Compound, Symmetry, Functional, Remark, Formation energy from the elements [eV/atom]
CdScS2Cl, "P2/m, #10", PET-MAD-S 1.6 (machine-learned potential), -, -1.39
Y2ScInN4, "R-3m, #166", DFT-LDA, -, -1.56
IrCuAl, Fmmm, DFT (PBE), -, -0.08
K2PbPBr, "Cmmm, #65", PET-OMAD-S (machine-learned potential), -, -0.56
thallium indium sulfide-III, -, DFT (r2SCAN), doubtful: it includes the strain energy of another functional's geometry, -0.70
Ca2PbSnO6, "P4/mmm, #123", DFT (PBEsol), -, -1.85
SrTaP2Br, Ima2, DFT (PBE), doubtful: it includes the strain energy of another functional's geometry, -0.85
Fe2PtNi9, "P4/mmm, #123", PET-OMat-S (machine-learned potential), -, -0.08
Sn3P4, "P63/m, #176", DFT (PBE), -, 0.24
ordered CdSe0.5Te0.5, "R-3m, #166", DFT-LDA, -, -0.34
Mg2CdWO6, Imm2, DFT (r2SCAN), -, -2.17
cubic PSN, -, DFT (PBEsol), -, -2.34
Fe2PdPt3Ni2, "Pmmm, #47", MACE-MPA-0 (machine-learned potential), -, -0.18
InNa7O4, "Cmmm, #65", MACE-MPA-0 (machine-learned potential), -, -1.11
Rb3NbO8, "I-42m, #121", DFT (PBEsol), -, -1.66
Sr2ZrTiO6, "Fm-3m, #225", SevenNet-l3i5 (machine-learned potential), -, -3.17
CdCu3S4, "P3m1, #156", DFT (PBEsol), -, -0.25
In4As3P, P-43m, MACE-MPA-0 (machine-learned potential), -, -0.24
BiTaSe4, "Cm, #8", PET-OMat-S (machine-learned potential), -, -0.42
HfPd4Te5Se5, "P3m1, #156", r2SCAN+rVV10, -, -0.44
FeMnB2, "Amm2, #38", DFT (PBE), -, -0.45
SnSi3C2Ge2, "Cm, #8", DFT-LDA, doubtful: it includes the strain energy of another functional's geometry, 0.26
ScNbTe2, "P-3m1, #164", PET-OMAD-S (machine-learned potential), -, -0.67
SnReS2Se2, "P2/m, #10", DFT (PBEsol), doubtful: it includes the strain energy of another functional's geometry, -0.30